At the rev-vdW-DF2 level, an ordered monolayer of the alcohol C12H26O (R-OH → RO* + H*, R = dodecyl, H* on a surface anion) on pristine MgO(100) (3.25 molecules per nm², 2 per cell) (remark: protons moved, so the layer isn't quite the equation's product) shows a n(gauche) for the tail bonds of 0 per cell, a ⟨N_bonds⟩ (molecule–surface) of 1 per molecule and an avg. bond length, adsorbate O to substrate Mg of 2.12 Å.
According to rev-vdW-DF2, an ordered monolayer of the silanetriol C6H7F9O3Si (O-H* + R-Si(OH)3 → O-Si(OH)2R* + H2O, R = 1H,1H,2H,2H-perfluorohexyl) on 4H-SiC(0001), with one OH on each top Si atom (2.44 molecules per nm², 1 per cell) (remark: on the hexagonally stacked one of this polytype's two terraces; the silanes aren't cross-linked) has a n(gauche) for the tail bonds of 0 per cell, a ⟨N_bonds⟩ (molecule–surface) of 1 per molecule and a bond distance between the adsorbate Si and the surface O of 1.66 Å.